- B-Ta2O5 [C2/c], interstitial Co: HSE06 d_min(Co–O), q = +5 1.77 Å, d_min(Co–O), q = +4 1.78 Å, d_min(Co–O), q = +3 1.86 Å, d_min(Co–O), q = +2 1.95 Å, d_min(Co–O), q = +1 2.02 Å